Computed values

Compound; Symmetry; System; Theory; Remark; Result; lab value
ordered Si0.5Sn0.5; I212121; -; r2SCAN; -; "GH 41.68 GPa; Hill-averaged Young's modulus 102.8 GPa; Poisson's ratio (Voigt–Reuss–Hill average) 0.233; empirical-model Hv 6.294 GPa; polycrystalline P-wave velocity 5.133 km/s"; -
Ag3CuPd2Sn2; Amm2; -; SevenNet-0 (machine-learned potential); -; ΔEf -0.2 eV atom⁻¹; -
Cs3RbAu2P2; Pm; +3% biaxial strain in the (001) plane; PBEsol; doubtful; "average high-frequency dielectric constant 7.247; long-wavelength index of refraction (isotropic average) 2.692"; -
Hg3SSeTe; P3m1; -; PET-OMat-S (machine-learned potential); -; lowest ω_opt(Γ) (< 0 if imaginary) 16.15 cm⁻¹; -
K2BaCdBiSb; I212121; -; optB88-vdW; -; theoretical band gap Eg 0.1 eV; -
CN; Pnnm; -; MS0; -; volume per atom 6 A^3/atom; -
Sc3Zn2Al; P-3m1; -; LDA; -; volume per atom 18 A^3/atom; -
Mg4GeSe5; I4/m; -; TPSS; -; theoretical minimum direct energy gap 1.515 eV; -
Hf3Se4Te2; P-3m1; -; rev-vdW-DF2; -; volume per atom 27 A^3/atom; -
LuCuO2; R-3m; -; r2SCAN; doubtful; mh* (harmonic average over directions) 2.264 m₀; -
TiAu5; Cmmm; -; CHGNet 0.3.0 (machine-learned potential); -; volume per atom 18 A^3/atom; -
CaBO3; P1; -; PBEsol; -; "lowest ω_opt(Γ) (< 0 if imaginary) 96.74 cm⁻¹; average high-frequency dielectric constant 2.974; long-wavelength index of refraction (isotropic average) 1.725"; -
Ag2CdGeSe3Te; Cm; -0.8% biaxial strain in the (010) plane; HSEsol; -; volume per atom 27 A^3/atom; -
BeCdZn2Se4; R3m; -; HSE06; doubtful: it includes the strain energy of another functional's geometry; ΔEf -0.8 eV atom⁻¹; -
Sr2SnO4; P21/m; -; PBEsol; -; ΔEf -2.3 eV atom⁻¹; -
ScTiMn4; F-43m; -2% biaxial strain in the (111) plane; r2SCAN; doubtful; magnetization M 0.6 μB/atom; -
Hg3As2I2; C2/m; at 3 GPa; MACE-MPA-0+D3(BJ) (machine-learned potential); without LO-TO splitting; highest optical phonon frequency at Γ 213 cm⁻¹; -
Zn7Al; P-6m2; -; PBEsol; -; ρ(300 K) 14 μΩ·cm; -
NaYSSe; R3m; -; PBEsol; -; static k value 14; -
SbSeI; P63mc; -; r²SCAN+D3(BJ); -; ΔEf -0.4 eV atom⁻¹; SbSeI (Pnma): formation enthalpy = -22.3 kcal/mol, or -0.322 eV/atom (vapour pressure measurement)
HfTi5In2; Cmmm; -; r2SCAN; -; ΔEf -0.2 eV atom⁻¹; -
HfAuCu4; F-43m; -1% biaxial strain in the (001) plane; r2SCAN; -; lowest ω_opt(Γ) (< 0 if imaginary) 102.1 cm⁻¹; -
VPd2Au; P4/mmm; -; LDA; -; lowest ω_opt(Γ) (< 0 if imaginary) 77.92 cm⁻¹; -
Eu2HfZrP4; P2/m; -; MACE-MPA-0 (machine-learned potential); not the ground state; volume per atom 22 A^3/atom; -